Simulation summary

We ran PET-MAD-S 1.6 (machine-learned potential) on InGa2AlSb4 (space group R3m) and found that its lowest zone-center optical phonon frequency (negative if imaginary) is 34.31 cm^-1.

We ran PET-OMat-S (machine-learned potential) on tetragonal chalcocite (copper(I) sulfide) (+1% uniaxial strain along [110]) and found that its lowest zone-center optical phonon frequency (negative if imaginary) is 49.30 cm^-1.

When MgHgF4 (space group Cmmm) (+1.6% biaxial strain in the (100) plane) is calculated with GGA-PBE (remark: doubtful), the lowest zone-center optical phonon frequency (negative if imaginary) is 54.24 cm^-1.

When a freestanding sheet of tungsten diselenide (WSe2) is calculated with SevenNet-0 (machine-learned potential), the lowest zone-center optical phonon frequency (negative if imaginary) is 115.2 cm^-1.

We ran r²SCAN+D3(BJ)-ATM on a sheet of ZrTiTe4 (+2.4% biaxial strain in its plane) (remark: doubtful) and found that its lowest zone-center optical phonon frequency (negative if imaginary) is 47.15 cm^-1.

We ran PET-MAD-S 1.6 (machine-learned potential) on zinc-blende GaBi (space group F-43m) (-1% biaxial strain in the (110) plane) and found that its lowest zone-center optical phonon frequency (negative if imaginary) is 188.4 cm^-1.

When Cu2InAlS4 (space group P-3m1) is calculated with SevenNet-l3i5 (machine-learned potential), the lowest zone-center optical phonon frequency (negative if imaginary) is 17.75 cm^-1.

When PbSnO2 (space group P4mm) (+2% uniaxial strain along [001]) is calculated with PBE+D3(BJ), the lowest zone-center optical phonon frequency (negative if imaginary) is 96.38 cm^-1.